Calculated properties

isolated neutral Sr–Tl atom pair, lowest electronic state found, head-on collision, vs. center-of-mass energy / scalar-relativistic LDA (remark: not checked against measurements) / distance of closest approach at 300 eV: 0.977 Å / distance of closest approach at 1000 eV: 0.728 Å / distance of closest approach at 3000 eV: 0.528 Å
F segregated at the fcc Cu Σ5 (310)[001] symmetric tilt GB, substitutional at Cu site, 4.95 solute atoms/nm² / LAK + Landauer transport (remark: the same calculation in r2SCAN missed its lab check on pure metals' clean boundaries; the solute changed the boundary's structure) / increase in resistance-area product over the clean boundary: 0.604 fΩ m² / specific resistance (resistance × area): 0.761 fΩ m² / mean electron reflection probability: 46.4 % / Landauer conductance per unit area: 0.6105 ×10¹⁵ S/m²
monoclinic hafnium oxide, interstitial Mo atom (Mo_i), spin state with total moment 1 μB for defect charge +1 and 0 μB for defect charge 0 / HSE06 (remark: the spin is unsure; the host also self-traps holes; such energies were too low in their lab check) / classical (Franck-Condon) emission energy for radiative hole capture at charge 0: 3.57 eV / vertical photoionization energy for hole emission from charge state +1: 5.21 eV
α-gallium nitride, interstitial Au atom (Au_i), total magnetic moment 0 μB for q = +1 and 1 μB for q = 0, metastable configuration at q = +1 / HISS / configuration coordinate displacement ΔQ for the +1/0 transition: 5.44 amu^½ Å / maximum displacement of any atom between the q = +1 and q = 0 geometries: 0.60 Å
quartz (silica) in P3221, #154, Au dopant on a Si site (Au_Si), charge -2, spin 1/2, about C1 symmetry, nucleus: O with 2 Si at 1.59 to 1.64 Å, 4.73 Å from the atom with the most spin / PBEsol on HSE06 geometries / isotropic ¹⁷O hyperfine constant A_iso: -9.34 MHz / electron–nuclear dipolar coupling constant T for ¹⁷O (A∥ = A_iso + 2T): -1.21 MHz / CQ(¹⁷O): -5.05 MHz / Voronoi atomic spin population ρ: 0.008 electrons
gaseous PhOMe, name: anisole / ωB97M-V without VV10//ωB97X-D3(BJ) / permanent dipole moment (PDM): 1.26 D / isotropic static electronic polarizability: 13.2 Å³
B2 on Al/Co-terminated CoAl(110) / optB88-vdW//rev-vdW-DF2 (remark: the same calculation in rev-vdW-DF2 missed its lab check; the surface itself rearranges) / ΔE_form (ref. BH3(g) and H2(g)): -0.82 eV
α-alumina, Pd dopant on an Al site (Pd_Al), charge +1, atom: O with 3 Al at 1.86 to 1.98 Å and 1 Pd at 1.98 Å, 2.0 Å from the defect / r²SCAN / ground-state q_Bader(O): -1.38 e / shift in the QTAIM atomic charge of O from its value in the defect-free crystal: 0.29 e
La-doped wurtzite ZnO with La on 4.17% of cation sites and charge-compensating vacancies on 2.08% of cation sites, zero stress, one Zn45La2O48 special quasirandom structure (SQS) / LDA (remark: not checked against measurements) / static dielectric constant perpendicular to c at fixed strain: 11.39 / static dielectric constant along c at fixed strain: 11.27
orthorhombic (Pca2_1) HfO2(111) ferroelectric capacitor with N-terminated WN(0001) electrodes at zero bias, single-domain slab with 6 cation planes, WN in the NiAs structure strained to fit it, atomically abrupt interfaces, polarization measured from the cubic fluorite structure / PBEsol on r2SCAN+rVV10 geometries (remark: the same calculation in r2SCAN+rVV10 missed its lab check; the electrode is strained by up to 5.0%; an electrode reconstructed; includes any change in the interface's bonding) / ΔφBn on switching P from pointing toward the electrode to pointing away from it: -0.81 eV
a-InGaZnO (In:Ga:Zn = 4:1:1), O atom (bonded to 2 In and 2 Ga; 3.96 Å from the defect) at an O vacancy holding one H (charge +1; as H on metal; the missing O was bonded to 3 In and 1 Ga; nearest metals In at 2.1 Å, Ga at 2.2 Å, In at 2.3 Å, In at 2.7 Å and Zn at 3.0 Å) / LAK on r2SCAN geometries (remark: such values missed their lab check; a learned potential made the glass) / ¹⁷O NMR quadrupolar coupling parameter C_Q: 3.79 MHz
a Si dangling bond (backed by two Si and one Ge) near the interface of HfO2/SiO2 on Si0.5Ge0.5(001) strained to Si, 0.6 Å into the Si0.5Ge0.5 from interface 4, the lower (001) face of Si0.5Ge0.5 against SiO2 / HSE06 (remark: one site in one model; this method failed its lab check on Si and SiC) / thermodynamic charge transition level ε(0/-1) referenced to the Si0.5Ge0.5 valence band maximum: 0.29 eV / (0/-1) charge transition level below the CBM of Si0.5Ge0.5: 0.44 eV / (0/-1) charge transition level above the a-HfO2 VBM: 4.03 eV / (0/-1) charge transition level below the CBM of amorphous HfO2: 1.53 eV / (0/-1) charge transition level above the a-SiO2 VBM: 4.58 eV / (0/-1) charge transition level below the CBM of amorphous SiO2: 2.89 eV
Si dangling bond backed by two C and one N near the nitrided SiO$_{2}$/4H-SiC(11$\bar{2}$0) interface, 0.6 Å into the 4H-SiC from interface 1, total charge 0, reaction: Si-H + HF → Si-F + H2 / HISS (remark: one path at one site in one model; an end point may not be fully relaxed; the products have a lower arrangement; not checked against measurements) / reverse reaction barrier: 2.01 eV / energy of reaction (final minus initial state): -0.61 eV
B in place of Al at the 180° domain wall on (10-10) in wurtzite AlN, the zigzag inversion boundary IDB*, at +2% biaxial strain across the polar axis, charge 0, one defect per 93 Å² of wall / r2SCAN+rVV10 / minimum B bond length at the lowest-energy domain-wall site: 1.63 Å / B Bader charge at the energetically favored wall site: 2.16 e / d_min(B) in the preferred domain: 1.63 Å / Bader charge of B in its preferred domain: 2.15 e
decomposition of surface-bound CH3C(CH2)OH to surface-bound CH3C(CH)OH and hydrogen adatom on Ir(211) / rev-vdW-DF2 (remark: this method missed its lab check) / barrier height from the adsorbed reactant to the transition state: 0.30 eV / energy of the activated complex relative to the reactant in the gas phase: -1.81 eV
the reaction SiH3N(CH3)2* → N(CH3)2* + SiH3* on Si-terminated TiSi(210) (axes b < c < a) / r2SCAN+rVV10//rev-vdW-DF2 (remark: not checked against measurements) / surface reaction energy ΔE, each adsorbate in its own cell: 0.13 eV
N_O in amorphous In-Ga-Zn-O (In:Ga:Zn = 3:1:1), threefold O site in the pristine host, with Zn at 1.91 Å and In at 2.02 and 2.03 Å / HSE06 (relaxed in HSE06) (remark: a learned potential made the glass; not checked against measurements, and a related check on crystals missed; one site in one model) / effective correlation energy U: -0.19 eV
thermal ALD cycle TiI4 → purge → Al(CH3)3 → purge for Al3Ti on the Al-terminated (110) surface of Al3Ti, doses: 10 Pa for 2 s then 100 Pa for 10 s, with 5 s purges / a mean-field microkinetic model on optB88-vdW//rev-vdW-DF2 (worse than guessing on published processes) (remark: this model missed its lab check; saturation is unsure, as dense layers rebuild the surface; no growth of Al3Ti, with solid C favoured; that may be false, as this functional puts deposition too far uphill; not yet steady) / net growth per cycle (GPC) of Al at 300 °C: 0.00 atoms/nm² / net growth per cycle (GPC) of Ti at 300 °C: 0.00 atoms/nm²
TaNBr3(ads) → TaNBr2(ads) + Br(ads) on ε-TaN(10-11) (N termination) / RPBE//rev-vdW-DF2 (remark: no saddle was found on the path) / forward barrier on the proposed reaction coordinate, measured from the adsorbed reactant: 0.00 eV
dissociation of adsorbed CNC(CH2)NC to adsorbed CH2CNC and CN on the Ru(0001) surface with CH preadsorbed at a coverage of 7.9 nm⁻², 1.02 nm² of surface per periodic cell / harmonic transition-state theory on r2SCAN+rVV10//rev-vdW-DF2 (remark: the same calculation in rev-vdW-DF2 missed its lab check on clean surfaces' barriers; the layer rearranges into a lower form than its reference; the layer has a lower arrangement that the search missed; counts from the reactant's rearranged layer) / log10 k_fwd (s⁻¹) at 200 °C: 0.5 / log10 k_fwd (s⁻¹) at 300 °C: 2.8 / log10 k_fwd (s⁻¹) at 400 °C: 4.4 / log₁₀(k_−1/s⁻¹), reverse step, per site with θ = 1 for each reacting adsorbate, T = 300 °C: 2.5
amorphous InGaZnO4 with 6.9 OH per nm², surface Ga atom (bonded to 4 O, and to N of the adsorbate; 0.8 Å below the adsorbate-free surface's top heavy atom) beside intact adsorbed Zr(NMe2)4, coverage 0.86 per nm² / r2SCAN ΔSCF on r2SCAN+rVV10 geometries (remark: its lab check passed, but had no case like this; one small patch, and a learned potential made the glass; the surface is metastable, as it has a lower form; its calibration, in a metal, may not carry over; at best metastable, as a reacted form is lower) / Ga 2p3/2 XPS binding energy referred to the vacuum level of the surface before adsorption and calibrated to a single measured peak: 1121.73 eV
a-InGaZnO (In:Ga:Zn = 1:2:1), O atom (bonded to 1 In and 2 Ga; 2.83 Å from the defect) at interstitial H (charge -1; as H on metal; nearest metals Zn at 1.6 Å, Ga at 1.8 Å, In at 3.1 Å, Ga at 3.2 Å and Ga at 3.2 Å) / r²SCAN (remark: such values missed their lab check; a learned potential made the glass; usually not the lowest form at this charge) / ¹⁷O NMR quadrupolar coupling parameter C_Q: 6.32 MHz / asymmetry ηQ of the quadrupole coupling tensor: 0.16
the gas-phase dissociative ionization e⁻ + ScMe2 → ScMe⁺ + CH3 + 2 e⁻ / CCSD(T)//ωB97X-D3(BJ) (remark: not checked against measurements) / 0 K thermochemical threshold energy: 8.95 eV
bare InP(001)(2×4) mixed-dimer surface, reaction SiH4(g) → SiH3* + H* (dissociative adsorption; SiH3 goes to the P atom and H to the In atom) at the two atoms of one dimer (bare In and bare P), cell cross-section 2.77 nm² parallel to the surface / transition-state theory on r2SCAN+rVV10 (remark: this method missed its lab check on barriers) / common logarithm of the barrier-crossing frequency per free site, in s⁻¹, from the gas at 1 Torr and 400 °C: -1.4 / common logarithm of the barrier-crossing frequency per free site, in s⁻¹, from the gas at 1 Torr and 550 °C: -0.6 / common logarithm of the barrier-crossing frequency per free site, in s⁻¹, from the gas at 1 Torr and 700 °C: 0.0 / log₁₀ of the first-order rate constant for reaction from the adsorbed state, in s⁻¹, at 400 °C: 6.2
F atom loss from gaseous CoF2Cl to form CoFCl / B2GP-PLYP-D3(BJ)//ωB97X-D3(BJ) (remark: not checked against measurements) / bond dissociation energy at 0 K: 2.76 eV
decomposition of surface-bound CH3C(CH)CH2 to surface-bound CH3C(CH)CH and hydrogen adatom on Mo(110) / harmonic transition-state theory on RPBE//rev-vdW-DF2 / log10 k_fwd (s⁻¹) at 200 °C: 10.4 / log10 k_fwd (s⁻¹) at 300 °C: 10.9 / log10 k_fwd (s⁻¹) at 400 °C: 11.3 / log₁₀(k_−1/s⁻¹), reverse step, per site with θ = 1 for each reacting adsorbate, T = 300 °C: 6.0
pseudomorphic rhodium on a single layer of WS2, 2 ML / r2SCAN+rVV10 / work function: 4.50 eV / shortest distance between the first layer and substrate S atoms: 2.34 Å / mean Bader charge per first-layer atom: 0.10 e / layer-resolved Hirshfeld spin moment per atom of the top layer, absolute value: 1.65 Bohr magnetons / top-layer εd relative to EF: -1.65 eV
surface reaction CH3N_ads → CH2N_ads + H_ads on NiSi(111), Ni/Si termination / rev-vdW-DF2 (remark: not checked against measurements) / surface reaction energy ΔE, each adsorbate in its own cell: -0.19 eV
cubic diamond (carbon), As on a lattice site neighboring N on a lattice site (As_C–N_C), charge state 0 / r²SCAN (remark: such values missed their lab check) / mean C 1s BE shift vs. defect-free bulk in the initial-state approximation (2 atoms 3.0 Å from the defect centre, lower-valued of 2 groups at this distance): -0.13 eV / average initial-state C 1s core-level shift (CLS, binding-energy scale) from pristine bulk for 3 atoms in the shell 3.0 Å from the defect center, higher in value of the shell's 2 environments: -0.01 eV / initial-state shift in C 1s core-electron binding energy (ΔCEBE) from its perfect-crystal value, for a single atom 3.4 Å from the defect center: 0.01 eV / initial-state shift in C 1s core-electron binding energy (ΔCEBE) from its perfect-crystal value, for a single atom 3.5 Å from the defect center: 0.34 eV / initial-state shift in C 1s core-electron binding energy (ΔCEBE) from its perfect-crystal value, for a single atom 4.2 Å from the defect center: -0.35 eV
AuCu3-type ScIn3, structure optimized with r2SCAN / HSE06 + Boltzmann transport with a constant mean free path (remark: the same calculation in r2SCAN missed its lab check) / apparent charge-carrier density from the modulus of the mean Hall constant at 295 K: 3.53 ×10²² cm⁻³ / μH(295 K) per nm of mean free path: 1.62 cm² V⁻¹ s⁻¹
single Sc atom on freestanding 1H-TaS2 monolayer with an S divacancy formed by removing the top and bottom S atoms of one column, adsorbed state, relaxed / rev-vdW-DF2 / Bader charge of Sc: 1.37 e / Hirshfeld spin population of Sc, N↑ − N↓: 0.02 Bohr magnetons / total magnetisation: 0.61 Bohr magnetons / nearest-neighbor Sc–S distance: 2.41 Å / nearest-neighbor Sc–Ta distance: 2.89 Å
homoepitaxial W adatom at a close-packed step on W(110) / r2SCAN+rVV10 (remark: the slab's magnetism may be an artefact) / energy at the lower step edge relative to the terrace: -0.594 eV